MoRu (P-6m2) / DFT (PBE) / density of electronic states g(E) within roughly 0.2 eV on either side of the Fermi level 0.896 states/eV per atom / Fermi velocity averaged over the Fermi surface 5.182 10⁵ m/s
rock-salt LaSb (Fm-3m), (110) surface, 11.4 Å film / DFT (PBE) / density of electronic states g(E) within roughly 0.2 eV on either side of the Fermi level 0.387 states/eV per atom
elemental lithium, (11-20) thin film, around 8 Å in thickness / DFT (PBE) / density of electronic states g(E) within roughly 0.2 eV on either side of the Fermi level 0.523 states/eV per atom
ZnAg3 (P63/mmc), (0001) surface plane, slab thickness = 11.6 Å / r2SCAN+D4 (remark: doubtful) / density of electronic states g(E) within roughly 0.2 eV on either side of the Fermi level 0.327 states/eV per atom
PtPdGeSi (Pmc21) / DFT (PBE) / density of electronic states g(E) within roughly 0.2 eV on either side of the Fermi level 0.282 states/eV per atom / arithmetic mean of the Voigt and Reuss shear moduli 56.78 GPa / VRH Young's modulus 150.4 GPa
TaN, (10-10) film, about 8 Å thick, with W for the outermost Ta / WC / density of electronic states g(E) within roughly 0.2 eV on either side of the Fermi level 0.750 states/eV per atom
Ga (Cmce), (010) surface, 15.6 Å film / r2SCAN meta-GGA (remark: doubtful) / density of electronic states g(E) within roughly 0.2 eV on either side of the Fermi level 0.496 states/eV per atom
RuNiAl2 (P4/mmm), (110) surface plane, slab thickness = 4.2 Å / DFT (PBEsol) / density of electronic states g(E) within roughly 0.2 eV on either side of the Fermi level 0.854 states/eV per atom
beta-niobium subnitride, (10-10) surface plane, slab thickness = 13.7 Å / r2SCAN meta-GGA / density of electronic states g(E) within roughly 0.2 eV on either side of the Fermi level 0.576 states/eV per atom
VNbO4 (P-421m), (100) surface plane, slab thickness = 7.1 Å / RPBE / density of electronic states g(E) within roughly 0.2 eV on either side of the Fermi level 0.392 states/eV per atom / DOS spin polarization near EF 94.88 % / maximum local spin moment 1.892 Bohr magnetons
Zn, (10-10) film, about 11 Å thick, with Pb for the outermost Zn / PW91+SOC / density of electronic states g(E) within roughly 0.2 eV on either side of the Fermi level 0.312 states/eV per atom
TaMo, (100) thin film, ≈10 Å thick, Ta → Nb substitution at the outermost Ta sites / LDA (VWN) / density of electronic states g(E) within roughly 0.2 eV on either side of the Fermi level 1.330 states/eV per atom
elemental iron (Fm-3m), (111) surface plane, slab thickness = 5.9 Å / DFT (PBEsol) / density of electronic states g(E) within roughly 0.2 eV on either side of the Fermi level 1.774 states/eV per atom / DOS spin polarization near EF 40.36 % / maximum local spin moment 1.457 Bohr magnetons
LaPd2Ge2 (I4/mmm), (100) surface, 8.7 Å film / r2SCAN+rVV10 / density of electronic states g(E) within roughly 0.2 eV on either side of the Fermi level 0.581 states/eV per atom
PdNiGeSi (P21/m), (010) surface, 5.2 Å film / DFT (PBE) / density of electronic states g(E) within roughly 0.2 eV on either side of the Fermi level 0.396 states/eV per atom
VSe2 (P-3m1) / DFT-LDA / density of electronic states g(E) within roughly 0.2 eV on either side of the Fermi level 0.806 states/eV per atom / Fermi velocity averaged over the Fermi surface 2.957 10⁵ m/s
palladium (Fm-3m) / DFT (PBEsol) / density of electronic states g(E) within roughly 0.2 eV on either side of the Fermi level 2.138 states/eV per atom / Fermi velocity averaged over the Fermi surface 2.963 10⁵ m/s
C49 zirconium disilicide, (110) surface plane, slab thickness = 7.1 Å / DFT (PBEsol) / density of electronic states g(E) within roughly 0.2 eV on either side of the Fermi level 0.404 states/eV per atom
chromium(IV) oxide, (100) thin film, ≈9 Å thick, O → S substitution at the outermost O sites / DFT (PBE) / density of electronic states g(E) within roughly 0.2 eV on either side of the Fermi level 0.353 states/eV per atom / DOS spin polarization near EF 98.64 % / maximum local spin moment 2.447 Bohr magnetons
GaSb (I-4m2), (100) surface, 10.9 Å film / DFT-LDA / density of electronic states g(E) within roughly 0.2 eV on either side of the Fermi level 0.435 states/eV per atom
ordered Hf0.5Ti0.5Ge (Amm2) / AM05 / density of electronic states g(E) within roughly 0.2 eV on either side of the Fermi level 0.442 states/eV per atom / Fermi velocity averaged over the Fermi surface 4.136 10⁵ m/s
MoSi2-type Au2Al (I4/mmm), (001) surface, 17.5 Å film / vdW-DF-cx / density of electronic states g(E) within roughly 0.2 eV on either side of the Fermi level 0.255 states/eV per atom
CuZn (R-3m), (11-20) surface plane, slab thickness = 6.6 Å / DFT (PBE) / density of electronic states g(E) within roughly 0.2 eV on either side of the Fermi level 0.378 states/eV per atom
Mn3Sn (P63/mmc), (0001) surface, 8.6 Å film / DFT (PBE) / density of electronic states g(E) within roughly 0.2 eV on either side of the Fermi level 1.041 states/eV per atom / DOS spin polarization near EF -8.72 % / maximum local spin moment 2.810 Bohr magnetons
cobalt disilicide, (111) thin film, ≈9 Å thick, Si → V substitution at the outermost Si sites / DFT (PBEsol) / density of electronic states g(E) within roughly 0.2 eV on either side of the Fermi level 0.497 states/eV per atom
Hg2PBr (R3m) / DFT-LDA / density of electronic states g(E) within roughly 0.2 eV on either side of the Fermi level 0.139 states/eV per atom
ordered Ba0.5Sr0.5Si2 (I-4m2), (100) surface plane, slab thickness = 6.7 Å / vdW-DF-cx / density of electronic states g(E) within roughly 0.2 eV on either side of the Fermi level 0.404 states/eV per atom
germanium (P63/mmc), (10-11) surface plane, slab thickness = 9.3 Å / SCAN / density of electronic states g(E) within roughly 0.2 eV on either side of the Fermi level 0.405 states/eV per atom
SrAg2Hg (Cmcm), (001) surface plane, slab thickness = 3.8 Å / r2SCAN meta-GGA / density of electronic states g(E) within roughly 0.2 eV on either side of the Fermi level 0.487 states/eV per atom
Nb3Te4 (P63/m), (0001) surface plane, slab thickness = 3.6 Å / r2SCAN+rVV10 / density of electronic states g(E) within roughly 0.2 eV on either side of the Fermi level 0.542 states/eV per atom
PtNiGeSi (Pmn21), (100) surface plane, slab thickness = 7.0 Å / r2SCAN meta-GGA / density of electronic states g(E) within roughly 0.2 eV on either side of the Fermi level 0.448 states/eV per atom
YVAl6 (I4mm), (100) surface, 8.0 Å film / DFT (PBEsol) / density of electronic states g(E) within roughly 0.2 eV on either side of the Fermi level 0.588 states/eV per atom